HISS run on near-interfacial V_O defect with one H atom added, a-La₂O₃ on a-SiO₂, 0.5 angstroms inside the La₂O₃ (amorphous) from interface 1 (remark: one site in one model; a metastable level in HSE06; the passivant doesn't stay bonded at the defect; includes a wider rearrangement of the stack; an unsure charge correction; the same calculation in HSE06 missed its lab check) finished: transition level above valence band of amorphous La2O3 (+2/+1) = 2.18 eV